{"compound": "symmetric tilt grain boundary in hcp Ru with tilt axis [11̄00] and grain boundary plane (224̄9)", "method": "r2SCAN", "remark": "this method missed its lab check", "γGB [J/m^2]": 2.212, "excess volume per unit area [angstrom]": 0.31}
{"compound": "Si(111) covered by 1 ML H (one per top Si atom)", "system": "etch step (*Si)SiF3 + H2O(g) → *SiH + SiF3(OH)(g) (H2O breaking the last Si-Si back bond; once the site has reacted with 2 HF), 1.15 nm² cell", "method": "RPBE//r2SCAN+rVV10", "remark": "r2SCAN+rVV10 missed its lab check on barriers; a lower path may exist", "activation energy from the adsorbed state [eV]": 1.78, "saddle-point energy relative to the separated reactants [eV]": 1.80, "backward barrier from the adsorbed product state [eV]": 3.21}
{"compound": "amorphous phase of In-Ga-Zn-O with 3:1:2 cation stoichiometry", "system": "Ga atom (bonded to 4 O at 1.84 to 1.87 Å), defect-free, quenched sample 6", "method": "r2SCAN", "remark": "such values missed their lab check; a learned potential made the glass", "⁷¹Ga NMR quadrupolar coupling parameter C_Q [MHz]": 8.6, "electric-field-gradient (EFG) asymmetry η": 0.85}
{"compound": "zinc-blende Si₀.₅Ge₀.₅", "space_group": "F4̄3m", "system": "Se on the Si site (Se(Si)), an ordered alloy, charge 0, atom: Ge with 3 Si at 2.38 Å and 1 Se at 2.58 Å, 2.6 Å from the defect", "method": "r2SCAN ΔSCF", "remark": "such values missed their lab check; one k-point can split like atoms by about 0.3 eV", "Ge 2p core-level binding energy shift from the defect-free crystal [eV]": 0.01, "initial-state contribution to the Ge 2p core-level shift relative to the perfect crystal [eV]": 0.36, "final-state relaxation contribution to the Ge 2p BE shift from the perfect-lattice value [eV]": -0.35}
{"compound": "amorphous In-Zn oxide (In:Zn = 1:5)", "system": "O atom (bonded to 1 In and 3 Zn; 3.31 Å from the defect) at an O vacancy holding two H (charge +2; as one H on metal and a hydroxyl; the missing O was bonded to 3 In; nearest metals In at 2.1 Å, In at 2.2 Å, In at 2.9 Å, Zn at 3.5 Å and In at 3.6 Å)", "method": "LAK on r2SCAN geometries", "remark": "such values missed their lab check; a learned potential made the glass", "electric quadrupole coupling constant C_Q of the O-17 nucleus [MHz]": 3.35}
{"compound": "gas-phase dissociation SH(NEtMe)⁻ (in loosely held pieces) → S(NEtMe)⁻ + H", "method": "ωB97M-V//ωB97X-D3(BJ)", "remark": "not checked against measurements", "energy change on dissociation at 0 K [eV]": 1.87}
{"compound": "aqueous cleavage of the Si-O bond of Si(OSiH3)2(SiH3)-OSiH3 (a cluster model of silicon's native oxide) by water", "system": "3 further explicit waters, in pure water, associative path", "method": "r2SCAN-D4/SMD//B3LYP-D4", "remark": "this method missed its lab check", "ΔG‡(25 °C, largest rise from reactants or any earlier minimum) [kJ/mol]": 81.8, "log10 of the Eyring rate constant per bond (s⁻¹) in pure water at 25 °C": -1.5}
{"compound": "Rh2 Si1", "space_group": "Pnma", "system": "(100) surface, outer planes as cut: Si/Si/Rh/Rh at depths of 0.0/0.3/0.7/1.4 Å, axes: 5.5 × 3.9 × 7.4 Å", "method": "RPBE//rev-vdW-DF2", "remark": "not checked against measurements", "surface energy (at mid-range chemical potentials) [J/m^2]": 1.84}
{"compound": "inward diffusion of N at the Rh(110) surface", "system": "1.6 N atoms/nm², from its most stable site on the surface to that up to 2.15 Å deep", "method": "RPBE + harmonic transition-state theory on rescaled rev-vdW-DF2 geometries and vibrations", "log10 of the rate coefficient in 1/s at 200 °C": 1.8, "log10 of the rate coefficient in 1/s at 300 °C": 3.7, "log10 of the rate coefficient in 1/s at 400 °C": 5.0}
{"compound": "W (tungsten)", "space_group": "Im3̄m", "system": "free-standing [111] NW (diameter 0.47 nm), 3 atoms per repeat", "method": "RPBE on rescaled r2SCAN geometries", "remark": "not checked against measurements", "energy ΔE above the bulk crystalline phase (T = 0 K) [eV per atom]": 2.806, "effective surface energy γ_eff at 0 K (excess energy per nominal area) [J/m^2]": 3.26}
{"compound": "monoclinic (P21/c) HfO2 with Be on 3.12% of the cation sites and compensating vacancies on 1.56% of the O sites", "system": "clamped to the polar phase's (001) plane at +2% biaxial strain, in its own lowest orientation, one quasi-random Hf31BeO63 cell", "method": "r2SCAN+rVV10", "remark": "not checked against measurements", "mean static dielectric constant at fixed strain": 17.0, "clamped static ε⊥ with the long axis and the twofold axis in-plane": 19.0, "average high-frequency dielectric constant ε∞": 4.49, "lowest principal low-frequency permittivity at constant strain, electronic plus ionic": 14.4, "middle principal static relative permittivity at fixed strain": 17.6, "largest principal static εr at constant strain": 19.0}
{"compound": "low-cristobalite SiO₂(101) (OCH₃ coverage: 4.9 nm⁻²)", "system": "band of the O-C stretch of CH3 bonded to O (mixed with the Si-O stretch of O bonded to C and Si; skeletal bend at Si bonded to four O; 8 modes per cell), 1.6 nm² cell", "method": "r2SCAN+rVV10", "mean length of the bonds involved in the stretch [angstrom]": 1.427, "Cartesian interatomic force constant along the bond [eV/Å²]": 20.9, "share of the assigned vibration in the band [%]": 49}
{"compound": "interstitial molecular O₂ in amorphous In-Ga-Zn-O with In:Ga:Zn of 1:3:2", "system": "mean over sites beside voids", "method": "HSE06 (relaxed in HSE06)", "remark": "a learned potential made the glass; not checked against measurements, and a related check on crystals missed", "(0/-2) level's depth below the conduction band minimum [eV]": 0.75, "(0/-1) level's depth below the conduction band minimum [eV]": 0.81, "(-1/-2) level's depth below the conduction band minimum [eV]": 0.69}
{"compound": "NH₃* on CH₂CHCH₂-precovered Mo(110), 2.7 CH₂CHCH₂ nm⁻²", "system": "1.12 nm² cell", "method": "optB88-vdW//rev-vdW-DF2", "remark": "the same calculation in rev-vdW-DF2 missed its lab check on clean surfaces", "adsorption energy ΔE_ads (exothermic negative) [eV]": -0.87, "adsorption energy difference from the bare surface (positive if weaker) [eV]": 0.25}
{"compound": "Ti(NMe2)4 adsorbed on a free monolayer of h-BN", "system": "coverage 0.74 per nm², intact", "method": "RPBE-D3//r2SCAN+rVV10", "remark": "not checked against measurements", "adsorbate binding energy Eb (more negative = stronger binding) [eV]": -0.61}
{"compound": "antipolar orthorhombic (Pbca) ZrO2 with uncompensated vacancies on 6.25% of the O sites", "system": "stress-free, Zr32O60 cell", "method": "r2SCAN+rVV10", "V per cation [Å³]": 33.39}
{"compound": "the gas-phase ion-pair formation e⁻ + BMe2(NCO) → BMe(NCO)⁺ + CH3⁻ + e⁻", "method": "B2GP-PLYP-D3(BJ)//ωB97X-D3(BJ)", "remark": "not checked against measurements", "0 K thermochemical threshold energy [eV]": 10.54}
{"compound": "gas-phase dissociative electron attachment e⁻ + Hf(NMe2)4 → Hf(NMe2)3 + NMe2⁻", "method": "r2SCAN-D4//ωB97X-D3(BJ)", "remark": "not checked against measurements", "0 K thermochemical threshold energy [eV]": 3.44}
{"compound": "transition state of the gas-phase reaction MoH2Cp2 + SiCl(OSiH3)3 → MoH2CpCl + Si(OSiH3)3(cyclo[CHCHCHCHCH])", "system": "singlet path; second reactant: a molecular model of a chloride; surface modeled: silica", "method": "ωB97X-D3(BJ)", "bond-forming Si···C distance [angstrom]": 1.92, "Mayer bond order between the bond-forming Si and C atoms": 0.89}
{"compound": "six-coordinated surface site of GaF₃(011̄2)", "system": "reaction Ga* + 3 F* + 3 CH4(g) → Ga vacancy + Ga(CH3)3(g) + 3 HF(g) at a top Ga atom (originally bonded to 6 F), 2.01 nm² cell", "method": "HSE06-D3(BJ)//r2SCAN+rVV10", "remark": "r2SCAN+rVV10 missed its lab check on which materials etch", "energy change of the overall reaction per etched atom [eV]": 6.80}
{"compound": "amorphous InGaZnO₄ with a low mass density of 5.24 g cm⁻³", "system": "Ga atom (bonded to 4 O; 3.49 Å from the defect) at an O vacancy holding one H (charge -1; as H on metal; the missing O was bonded to 2 Ga and 1 Zn; nearest metals Ga at 1.8 Å, Ga at 1.9 Å, Zn at 2.4 Å, Zn at 3.1 Å and Zn at 3.3 Å)", "method": "LAK on r2SCAN geometries", "remark": "such values missed their lab check; a learned potential made the glass; metals trap two of the electrons, and in HSE06 such forms are almost never as stable as charge +1", "⁷¹Ga NMR quadrupolar coupling parameter C_Q [MHz]": 21.9}
{"compound": "reaction Ni(iPr-amd)2(g) + 2 SiH4(g) → NiSi2(s) + 2 CH3CH(CH3)NCCH2(g) + 2 CH3CN(g) + C2H2(g) + 8 H2(g)", "system": "iPr-amd: N,N'-diisopropylacetamidinate", "method": "ωB97M-V with measured sublimation enthalpies and rev-vdW-DF2's formation energy of the solid", "remark": "this method missed its lab check", "heat of reaction at 298 K (ΔH) [eV]": 6.19}
{"compound": "non-crystalline Al₂O₃ with 7.2 surface OH groups per square nanometer", "system": "reaction WCl5 → WCl4* + Cl*, 1.11 nm² cell", "method": "ωB97M-V//r2SCAN+rVV10", "remark": "not checked against measurements; one patch of a glass that a learned potential made; other bonds change too; the product is barely a minimum; the slab has a lower form", "reaction energy from the separated reactants to the adsorbed products [eV]": -1.97}
{"compound": "C adatom on Ir(111) already carrying 3.9 O atoms/nm²", "system": "1.03 nm² cell", "method": "rev-vdW-DF2", "remark": "this method missed its lab check on clean surfaces", "formation energy relative to CH₄(g) and H₂(g) [eV]": 1.72, "adsorption energy difference from the bare surface (positive if weaker) [eV]": 0.34}